DFT results

## Al$_2$GeO$_5$ (space group Cmcm)
DFT (PBEsol) results
E$_{form}$: -2.60 eV atom⁻¹

## Ca$_3$MgMo$_4$O$_{16}$ (space group C2)
MS2 results
remark: doubtful: it includes the strain energy of another functional's geometry
E$_{form}$: -2.53 eV atom⁻¹

## Ba$_3$YHf$_2$O$_9$ (space group P$\bar{3}$m1)
AM05 results
DOS near E$_F$ (about ±0.4 eV): 0.664 states/eV per atom

## Mo$_3$VS$_7$Te (space group Pm)
HISS results
DOS near E$_F$ (about ±0.4 eV): 0.210 states/eV per atom

## ScZr4Se8 (space group R-3m), neutral C interstitial, 26-atom cell
HSE06 hybrid DFT results
DOS near E$_F$ (about ±0.4 eV): 0.236 states/eV per atom

## ordered PtS$_{0.75}$Se$_{1.25}$, N$_{Se}$ (site 4 of 5) in a sheet, 20% N doping
DFT (PBEsol) results
DOS near E$_F$ (about ±0.4 eV): 0.197 states/eV per atom

## Co$_2$NiGa$_3$(10$\bar{1}$0) surface (space group P$\bar{3}$m1), 10.5 Å slab
HSE06 hybrid DFT results
remark: doubtful
electron work function: 4.52 eV

## WRh$_2$Co(010) surface (space group Ama2), 9.2 Å slab
HSE06 hybrid DFT results
computed bandgap energy: 0.00 eV

## Ta$_2$Mo$_5$(001) surface (space group I4/mmm), 11.1 Å slab
DFT (PBEsol) results
electron work function: 4.05 eV

## Ba$_3$Sn$_2$(100) surface (space group P4$_3$2$_1$2), 6.5 Å slab
vdW-DF3-opt1 results
remark: doubtful: it includes the strain energy of another functional's geometry
E$_{surf}$: 0.61 J/m2

## Cu$_3$Sn(100) surface (space group I4/mmm), 5.7 Å slab
r2SCAN+SOC results
electron work function: 4.53 eV

## Bi$_2$InO$_4$F (space group C2/m)
DFT (PBEsol) results
B$_0$: 104 GPa